DFT results

- surface reaction (CH3)3CNH2* → CH3C(CH2)(CH3)NH2* + H* on the (110) face of molybdenum with 1.1 preadsorbed C6H5CH3 per nm², slab area 1.75 × 10⁻¹⁴ cm² per cell: RPBE//rev-vdW-DF2 (remark: the clean surface's cell may differ in width) ΔE_TS relative to the clean surface (gas-phase reference for both) 0.29 eV
- reaction Ru(chd)(CO)3* → Ru(CO)3* + chd* on Ru(10-15) precovered with 5.9 NH per nm², 1.69 nm² cell, chd: 1,3-cyclohexadiene: rev-vdW-DF2 (remark: this method missed its lab check on clean surfaces' barriers; the layer rearranges into a higher form than its reference, and a lower one may exist; the search may have missed a lower arrangement of the layer; the clean surface was searched harder than the layer; DFT didn't follow the whole path; it binds differently on the clean surface; the clean surface's value is doubtful) ΔE_TS relative to the clean surface (gas-phase reference for both) 1.96 eV
- the reaction Ir(MeCp)(chd)* → Ir(MeCp)* + chd* on Ir(211) precovered with 5.5 H per nm², 1.82 nm² cell, chd: 1,3-cyclohexadiene: optB88-vdW//rev-vdW-DF2 (remark: the same calculation in rev-vdW-DF2 missed its lab check on clean surfaces' barriers; the clean surface's value is doubtful) ΔE_TS relative to the clean surface (gas-phase reference for both) 1.21 eV